Calculated properties

crystal & symmetry & case & functional & remark & result \\
\hline
Ag2Al2Se2TeS & P1, no. 1 & - & r2SCAN & - & mass density 4.862 g/cm3; mean distance to the closest neighbouring atom 2.422 angstrom; lattice parameter along the a axis 5.926 angstrom; lattice parameter b 6.149 angstrom; c-axis lattice parameter 6.884 angstrom; mean interatomic distance between tellurium and its 4 nearest neighbouring atoms 2.693 angstrom \\
Sn3ZnO4 & Amm2, no. 38 & - & mBJ & - & harmonic mean of the directional hole effective masses 0.806 m0 \\
AgCu8 & I4/mmm & +1.6% biaxial strain in the (001) plane & PBEsol & without LO-TO splitting & highest optical phonon frequency at Γ 255 cm^-1 \\
Ta2PtPd & Cmmm & +1% biaxial strain in the (001) plane & PET-OMat-S (machine-learned potential) & - & cell volume per atom 17 A^3/atom \\
AlAs & P4_2/mnm, no. 136 & -3.6% uniaxial strain along [110], other dimensions held & r2SCAN & - & mean distance to the closest neighbouring atom 2.415 angstrom; shortest As–neighbor distance in the first coordination shell 2.409 angstrom; longest As–X distance (X = first-shell neighbor) 2.448 angstrom \\
Zn5S2Te3 & R3m & - & HSEsol & - & theoretical minimum direct energy gap 1.165 eV \\
Ga2Al3P3N2 & R3m & - & r2SCAN & - & mass density 3.459 g/cm3; mean distance to the closest neighbouring atom 2.116 angstrom; lattice parameter along the a axis 3.577 angstrom; c-axis lattice parameter 44.35 angstrom; mean distance d_avg of the 4 nearest atoms from the N site 2.079 angstrom \\
In4Se5S & Cm, no. 8 & - & HSE06+D3(BJ) & - & cell volume per atom 24 A^3/atom \\
TaV5N3 & Cm, no. 8 & - & PET-OMat-S (machine-learned potential) & - & bulk modulus 258 GPa \\
Ti3MoSi2 & P-3m1, no. 164 & - & LDA & - & theoretical energy gap 0.0 eV \\
IrTaO4 & I4_1md, no. 109 & - & r2SCAN & - & E_f -2.1 eV atom⁻¹ \\
Hf4Ir4BiSb3 & P-43m, no. 215 & - & r2SCAN & - & E_f -1.0 eV atom⁻¹ \\